DFT results

We ran r2SCAN+rVV10 on UHg₂Cs₂Br₆ [C2/m] and found that its average partial charge on cesium by Bader partitioning is 0.85 e, its average partial charge on mercury by Bader partitioning is -0.02 e, its average partial charge on uranium by Bader partitioning is 2.22 e and its average partial charge on bromine by Bader partitioning is -0.65 e. When BiSn₃Rh₄ [Pm] is calculated with r2SCAN, the maximum ρλ over the transport axes is 38.4 ×10⁻¹⁶ Ω m². When Pd₂Ba₂Si [Fdd2] is calculated with r2SCAN, the average QTAIM atomic volume of Ba is 27.4 Å^3, the average QTAIM atomic volume of Pd is 25.2 Å^3 and the average QTAIM atomic volume of Si is 24.4 Å^3. We ran r2SCAN+U+rVV10 on Mn3FeO8 [R-3m] and found that its effective mass of electrons is 1.40 m0.